Task: estimate the PBEsol result for the lanthanum nickel aluminum silicide La₂Ni₂AlSi in P4mm, #99.
Answer: lowest ω_opt(Γ) (< 0 if imaginary) 75.24 cm^-1

Task: estimate the HSE06 result for Ag2PbBr4 in C2/m (+0.75% biaxial strain in the (010) plane).
Answer: lowest ω_opt(Γ) (< 0 if imaginary) 22.27 cm^-1

Task: estimate the PBEsol result for intermetallic La₂Au in P-3m1, #164.
Answer: lowest ω_opt(Γ) (< 0 if imaginary) 57.79 cm^-1

Task: estimate the r²SCAN result for the zirconium arsenide Zr₂As in I4/mmm, #139.
Answer: lowest ω_opt(Γ) (< 0 if imaginary) 94.19 cm^-1